Computed values

BaFeAl$_3$ in Pm-3m, No. 221 by AM05 -> density of states within about 0.4 eV of the Fermi level 0.389 states/eV per atom
HfTi$_3$Ga$_2$ in Pmc2$_1$, No. 26 by r²SCAN-L -> density of states within about 0.4 eV of the Fermi level 1.107 states/eV per atom
TaWCr$_2$ in P4/mmm, No. 123 by r²SCAN+rVV10 -> density of states within about 0.4 eV of the Fermi level 0.593 states/eV per atom
YVOSe2 in C2/m, Ca substituting for Y, 1 in 6 by r²SCAN -> density of states within about 0.4 eV of the Fermi level 0.361 states/eV per atom, spin polarisation near the Fermi level 87.12 %, net spin moment of the cell 11.42 μB, largest spin moment on one atom 1.879 μB